Calculated properties

According to r2SCAN, Ga₄NiRu₂Sc [R3̄m, no. 166] has a ρλ along the worst axis of 42.6 ×10⁻¹⁶ Ω m².
At the r2SCAN level, Y2NiRh4P3 [P-4m2] shows a ρλ along the worst axis of 31.4 ×10⁻¹⁶ Ω m² and a transport spin polarization Pt of 27 %.